Computed values

formula, theory, remark, ΔE of reaction with adsorbates at infinite separation [eV]
cyclo[SiSiSi]* ring opening to SiSiSi* over Ru(0001), RPBE//rev-vdW-DF2, not checked against measurements; an adsorbate's atoms are at most weakly bonded to each other, 0.28